Computed values

[rev-vdW-DF2] amorphous Si3N4 slab bearing 4.3 NH2 and 4.3 NH per square nanometer of surface, band of the rock of NH2 bonded to Si (the lower in wavenumber of 2 such; 4 modes per cell), computational cell 1.2 nm² in area (remark: such values missed their lab check in r2SCAN+rVV10; one small patch, and a learned potential made the glass): intensity-weighted harmonic frequency ΣI_iω_i/ΣI_i = 859 cm-1
[HSE06 at r2SCAN's lattice] 4H-SiC, defect pair of a Sc-on-Si substitution and an interstitial H atom (Sc_Si–H_i), 4H host, defect with charge -2 and Cs point-group symmetry: ⟨d(H–Si)⟩ (defect H, 3 neighbors, 96-site cell, 1 k-point) = 1.847 angstrom
[ωB97M-V//ωB97X-D3(BJ)] gaseous AsH2(OiPr), name: isopropoxyarsine (remark: not checked against measurements): ionization energy without geometry relaxation = 9.93 eV
[RPBE//rev-vdW-DF2] reaction Ni(CH3C(O)CC(CH3)O)* → Ni* + CH3C(O)CC(CH3)O* on Al/Ni-terminated NiAl(110) (remark: this method puts whole depositions too far uphill): ΔE of reaction with adsorbates at infinite separation = 0.09 eV
[r2SCAN+rVV10] otherwise H-terminated Si(001)-(2×1) with rebonded SB steps, reaction SiHCl3(g) → SiHCl2* + Cl* (dissociative adsorption) at the two atoms of the upper terrace's last dimer (bare Si and bare Si), slab model with a 4.73 nm² lateral cell (remark: not checked against measurements; a bare dimer is flat rather than buckled in some state): adsorption energy before reaction (negative if bound) = -0.34 eV, energy of the product relative to the separated reactants = -2.33 eV
[r2SCAN meta-GGA] amorphous In-Zn oxide (In:Zn = 2:1), O atom (bonded to 3 In; 1.96 Å from the defect) at an O vacancy (charge +2; the missing O was bonded to 3 In; nearest metals In at 2.2 Å, In at 2.2 Å, In at 2.8 Å, In at 3.3 Å and In at 3.6 Å) (remark: not checked against measurements; a learned potential made the glass; includes a lasting rearrangement of the glass; without the cell's charged background, about 0.2 eV higher per unit of positive charge; with the core hole its sign may differ): initial-state O 1s core-level shift (CLS) from the mean O binding energy in the defect-free film = 0.05 eV, initial-state O 1s core-level shift (CLS) from the same atom's binding energy in the pristine structure = 0.47 eV
[LAK on r2SCAN geometries] In-Ga-Zn oxide (amorphous, 2:2:1 metal atomic ratio), O atom (bonded to 1 In and 2 Ga; 3.97 Å from the defect) at interstitial H (charge -1; as a hydroxyl; nearest metals Zn at 2.4 Å, Ga at 2.5 Å, In at 2.5 Å, In at 3.0 Å and Ga at 3.2 Å) (remark: such values missed their lab check; a learned potential made the glass; it may ionize in a larger cell; metals trap two of the electrons, and in HSE06 such forms are almost never as stable as charge +1): oxygen-17 quadrupolar coupling C_Q = 5.33 MHz
[transition-state theory on ωB97M-V//r2SCAN+rVV10] OH-terminated amorphous HfO2 (6.7 OH nm⁻²), reaction [CHO2]* + HfCp(NMe2)3 → NMe2* + [CHO2]Hf(C5H5)(NMe2)2* (HfCp(NMe2)3 = (cyclopentadienyl)tris(dimethylamido)hafnium) at a full inhibitor layer of HCOOH (bound by HCOOH + OH* → CHO2* + H2O; 6.7 per nm²), less one molecule per cell,, 1.19 nm² slab cell, gas phase at 10 Pa (remark: not checked against measurements; from a constrained structure, not a true saddle; one patch of a glass that a learned potential made; the top may be a constrained point on the way into the layer; with estimated vibrations): activation energy of the reaction from the adsorbed state, from the local Arrhenius slope at 250 °C = 0.56 eV, log k (base 10, k in s⁻¹) for the surface reaction from the adsorbed state at 250 °C = 2.7, log10 of the rate constant of the reverse reaction in s⁻¹ at 250 °C = 5.1, log10 of the forward rate per site in s⁻¹ at 250 °C, ignoring the reverse reaction = -2.0
[ωB97M-V//ωB97X-D3(BJ)] reaction OsF3(g) + e⁻ → OsF2⁺(g) + F(g) + 2e⁻ (remark: not checked against measurements): thermochemical threshold at 0 K = 13.82 eV
[r2SCAN+rVV10] InMe3 adsorbed on Ge(100)-(2×1), with one H on each dimer atom, coverage 0.78 per nm², reacted: split into InC2H6 (on Ge) and CH3 (on Ge), 1 In-C bond opened (remark: not checked against measurements; other products may be lower): reactive adsorption energy from the gas (negative if exothermic) = -0.91 eV
[r2SCAN+rVV10] atomic Cl adsorbed on GaAs(100)-(2×2), ending in As-S pairs, areal density of adsorbates: 0.78 nm⁻²: shortest interfacial Cl-As bond, adsorbate Cl to substrate As = 2.25 angstrom
[LAK on r2SCAN geometries] In-Ga-Zn oxide (amorphous, 3:1:1 metal atomic ratio), O atom (bonded to 3 Ga; 3.51 Å from the defect) at interstitial H (charge -1; as H on metal; nearest metals Zn at 1.7 Å, In at 1.9 Å, Zn at 2.5 Å, Ga at 3.0 Å and In at 3.1 Å) (remark: such values missed their lab check; a learned potential made the glass; usually not the lowest form at this charge): oxygen-17 quadrupolar coupling C_Q = 5.66 MHz
[r2SCAN+rVV10//rev-vdW-DF2] Hhfac adsorbed on Cu(111), Hhfac: hexafluoroacetylacetone (enol) (remark: the same calculation in rev-vdW-DF2 missed its lab check on binding energies): harmonic ΔG_ads at 200 °C, 10 Pa = 0.66 eV, harmonic ΔG_ads at 300 °C, 10 Pa = 0.92 eV, harmonic ΔG_ads at 400 °C, 10 Pa = 1.18 eV
[GGA-PBEsol] Ru self-diffusion along the Σ7 (21-30)[0001] symmetric tilt grain boundary in hcp Ru (remark: the same calculation in r2SCAN missed its lab check; may depend on the cell's width): minimum activation energy over directions, referenced to bulk diffusion = -3.27 eV
[r2SCAN meta-GGA] O_i at the t-MoSi2(110)/3C-SiC(111) CSL interface (Si-terminated SiC), 1 solute per 0.71 nm², 4:9 surface unit cell match, twist angle 0.1°, SiC strain -2% and -2.3% (remark: this method missed its lab check; an idealized interface, with no sites tried inside the SiC; includes a transfer of charge that parted faces wouldn't have): effect of solute on work of separation, per solute atom, Rice-Wang (positive = cohesion-enhancing, negative = embrittling), SiC-side fracture surface carrying the solute = -0.71 eV, segregation-induced change in W_sep per unit area (solute staying on the SiC fracture surface) = -0.16 J m-2
[GGA-PBEsol] Ruddlesden-Popper Sr3Ti2O7 with 1 Zr for Ti in 2 formula units, stress-free, space group C2, the ideal Ruddlesden-Popper cell's axes a ≤ b (remark: not checked against measurements; its symmetry isn't settled; includes local shifts around the defects): average polar displacement of Ti along a = 0.000 angstrom, avg. Ti polar shift ∥ b = 0.000 angstrom, average polar displacement of Ti along c = 0.007 angstrom